{"formula": "Sr3PtAu3", "sg": "C2/m, #12", "xc": "r²SCAN", "energy of formation [eV per atom]": -0.81}